Calculated properties

Hf1 Ta3 (space group Cmmm), (010) face, thickness t = 4.7 Å; DFT-LDA; work function Φ: 4.72 eV